DFT results

## BeHg3S4 (P-43m)
PBE results
remark: doubtful: it includes the strain energy of another functional's geometry
HgS–BeS mixing energy (F-43m endmembers as reference): 40.82 meV atom⁻¹

## BeHgS2 (P-4m2, tetragonal)
PBEsol results
remark: doubtful: the cell and its end members may not have kept one structure
HgS–BeS mixing energy (F-43m endmembers as reference): 81.63 meV atom⁻¹